First-principles data

| Compound | Symmetry | Case | Theory | Remark | Result | measured |
|---|---|---|---|---|---|---|
| Mg5Ni(110) surface | P4/mmm | 4.4 Å film | optB88-vdW | - | electronic density of states near the Fermi level (within about 0.2 eV) 0.524 states/eV per atom | - |
| NaLiPbGeCl6 | R3 | - | PBEsol | - | one-third of the trace of the high-frequency dielectric tensor 3.900; static refractive index n(0) averaged over directions 1.975; double refraction (ne − no) 0.001 | - |
| Ba2NiZn | R3m | (11-20) surface, 8.7 Å film | PBEsol | - | vacuum work function 2.61 eV | - |
| ScHfCoZn | P4mm | (110) surface, 4.5 Å film | PBEsol | - | electronic density of states near the Fermi level (within about 0.2 eV) 0.928 states/eV per atom; largest local magnetic moment (spin contribution) 0.000 μ_B | - |
| Cs5F4Cl | C2/m | (110) surface, 8.1 Å film | PBEsol | - | surface energy 0.21 J/m2 | - |
| Cu4Zn4Al(100) surface | I4/mmm | 7.8 Å film | MS-PBEl | - | vacuum work function 4.12 eV | - |
| MoAl4 | Cm | Cd substituting for Mo (10-fold site), 1 in 6 | HSE06 | doubtful: it includes the strain energy of another functional's geometry | substitution energy E_sub 3.09 eV | - |
| Rh2Zn4GeSi | P-6m2 | (11-20) surface, 4.1 Å film | PBEsol | - | surface energy 1.47 J/m2 | - |
| Y3PSe2(10-10) surface | P-3m1 | 13.8 Å film | r²SCAN+D3(BJ) | - | computed band gap 0.00 eV | - |
| Y3IrPd2Al3 | P-62m | (10-10) surface, 18.1 Å film | HISS | - | computed band gap 0.00 eV | - |
| K2Zn3O4 | C2/c | N substituting for O (site 1 of 2), 1 in 16 | HSE06 | doubtful: it includes the strain energy of another functional's geometry | substitution energy E_sub 4.74 eV | - |
| LaScPt2Zn(100) surface | I-4m2 | 6.1 Å film | MS-B86bl | - | vacuum work function 3.37 eV | - |
| yttrium oxytungstate | P42/mnm | Ca dopant on an Y site (Ca_Y), 1 in 8 | WC | doubtful: it includes the strain energy of another functional's geometry | substitution energy E_sub 3.38 eV | - |
| ordered Na0.8Li0.2I(100) surface | Immm | 4.4 Å film | PBEsol | - | ionization potential 5.86 eV | - |
| Na5CuO2Te | P4/mmm | As dopant on a Te site (As_Te), 1 in 4 | r²SCAN+D3(BJ) | - | computed largest gap near EF 1.411 eV; computed energy gap between occupied and unoccupied states 0.000 eV | - |
| LaYCo2 | Amm2 | neutral Co self-interstitial (Co_i), 28-atom cell, from the pure elements | PBEsol | - | defect formation enthalpy ΔHf 1.25 eV | - |
| HfZr2Ru3 | P4/mmm | W dopant on a Hf site (W_Hf), 1 in 4 | r²SCAN-L | - | electronic density of states near the Fermi level (within about 0.4 eV) 0.564 states/eV per atom | - |
| HfSnPtSe6 | R3 | sheet, 3 layers | optB86b-vdW | - | computed smallest direct gap 1.056 eV | - |
| Ba2ZnSi2O7 | C2/c | H dopant on an O site (H_O) (site 4 of 4), 1 in 14 | r²SCAN-L | - | computed largest gap near EF 2.964 eV; computed energy gap between occupied and unoccupied states 0.993 eV | - |
| red lead (Pb3O4) | - | Al dopant on a Pb site (Al_Pb) (3-fold site), 1 in 12 | PBEsol | - | computed largest gap near EF 1.093 eV; computed energy gap between occupied and unoccupied states 0.000 eV | undoped Pb3O4 (P42/mbc): band gap 2.1 eV (diffuse reflectance spectroscopy) |
| Ba2Rh2Zn(11-20) surface | R-3m | 4.4 Å film | GAM | doubtful | vacuum work function 2.68 eV | - |
| Li2BaAs2(100) surface | I4/mmm | 11.2 Å film | TM | - | electron affinity (EA) 2.36 eV | - |
| Sc3SiSe | P21/m | - | PET-MAD-S 1.6 (machine-learned potential) | - | frequency of the lowest Γ-point optical mode (negative values denote imaginary frequencies) 90.38 1/cm | - |
| La2Hf2O5Se2 | I4/mmm | - | MACE-MPA-0 (machine-learned potential) | - | ΔEf -3.25 eV/atom | - |